First-principles data

crystal & system & method & remark & enthalpy relative to AbA BcB stacking [meV per unit cell] & interlayer distance between facing atomic planes [Å] \\
\hline
a parallel bilayer of WSe2 midway between AbA BcB and AbA CaC stacking & under a vertical pressure of 0.5 GPa, sites lettered from the bottom, anions in capitals & r2SCAN+rVV10 & not checked against measurements & 17.53 & 3.316 \\
stack of two identically oriented 1H-MoSe$_{2}$ monolayers with no lateral offset & out-of-plane pressure of 2 GPa, stacking labeled bottom to top, anions in uppercase & DFT (LDA) & not checked against measurements & 154.45 & 3.520 \\